First-principles data

formula, symmetry, system, functional, result
trigonal intermetallic BaMgPd2Zn2, #164, -, r²SCAN, energy of formation -0.54 eV per atom
Ga3B2P5, Imm2, on the lattice of Ga3B2As5, vdW-DF3-opt1, calculated smallest direct gap 1.033 eV